low-density amorphous structure of InGaZnO4 at 4.75 grams per cubic centimetre, O atom (bonded to 1 In and 2 Ga at 1.83 to 2.11 Å), quenched structure 7, no defects by LAK on r²SCAN geometries (remark: such values missed their lab check; a learned potential made the glass) -> quadrupole coupling C_Q of ¹⁷O 5.44 MHz